Within r²SCAN+rVV10, a-Zr0.36Al0.26La0.26Ti0.12Ox (remark: a learned potential made the glass) is found to have a ρ of 5.04 g cm⁻³.
a-Ge–As–Sb–S (16 at.% Ge, 6 at.% As, 10 at.% Sb and 68 at.% S) was studied in r²SCAN with HSE06's shift (remark: a learned potential made the glass), where its index of refraction at 1550 nm equals 2.227.
Within r²SCAN+rVV10, amorphous zinc gallium indium oxide (Zn0.41Ga0.32In0.27O1.295) (remark: a learned potential made the glass) is found to have a constant-volume specific heat (harmonic approximation, 100 K) of 0.205 J g⁻¹ K⁻¹, a constant-volume specific heat (harmonic approximation, 150 K) of 0.293 J g⁻¹ K⁻¹, a constant-volume specific heat (harmonic approximation, 200 K) of 0.359 J g⁻¹ K⁻¹, a constant-volume specific heat (harmonic approximation, 250 K) of 0.408 J g⁻¹ K⁻¹, a constant-volume specific heat (harmonic approximation, 300 K) of 0.444 J g⁻¹ K⁻¹ and a constant-volume specific heat (harmonic approximation, 400 K) of 0.488 J g⁻¹ K⁻¹.
amorphous Zn35In26Si26Hf13 oxide was studied in r²SCAN+rVV10 (remark: a learned potential made the glass), where its Cahill-Pohl minimum thermal conductivity at 300 K equals 0.93 W m⁻¹ K⁻¹, its high-temperature limit of the Cahill-Pohl minimum thermal conductivity equals 1.0 W m⁻¹ K⁻¹, its longitudinal sound speed c_L equals 4.92 km/s and its S-wave velocity equals 2.56 km/s.
An interstitial copper atom (Cu_i) in amorphous niobium-oxygen (28.6 at.% Nb and 71.4 at.% O) (site-averaged) was studied in DFT (r2SCAN) (remark: the same calculation in HSE06 failed its lab check; a learned potential made the glass), where its (3+/2+) charge transition level above the VBM equals 0.66 eV, its (2+/+) charge transition level above the VBM equals 1.79 eV, its (+/0) charge transition level above the VBM equals 3.07 eV, its (0/-) charge transition level above the VBM equals 3.15 eV and its (+/-) charge transition level above the VBM equals 3.12 eV.
Within r²SCAN+rVV10, a-HfSiZrTaOx (Hf:Si:Zr:Ta = 77:9:9:5) (remark: a learned potential made the glass) is found to have an average Z*(Hf) of 5.03 e, an average Z*(O) of -2.45 e, an average Z*(Si) of 3.57 e, an average Z*(Ta) of 5.67 e and an average Z*(Zr) of 5.17 e.
a-Si-Zr-O-N (cation ratio Si:Zr = 78:22, N/(N+O) = 0.35) was studied in r²SCAN+rVV10 (remark: a learned potential made the glass), where its Cahill-Pohl minimum thermal conductivity at 300 K equals 1.2 W m⁻¹ K⁻¹, its high-temperature limit of the Cahill-Pohl minimum thermal conductivity equals 1.4 W m⁻¹ K⁻¹, its longitudinal sound speed c_L equals 6.61 km/s and its S-wave velocity equals 3.78 km/s.
Within r²SCAN+rVV10, amorphous Zn62In17Ge15Ga6 oxide (remark: a learned potential made the glass) is found to have a Cahill-Pohl minimum thermal conductivity at 300 K of 0.93 W m⁻¹ K⁻¹, a high-temperature limit of the Cahill-Pohl minimum thermal conductivity of 1.0 W m⁻¹ K⁻¹, a longitudinal sound speed c_L of 4.97 km/s and a S-wave velocity of 2.47 km/s.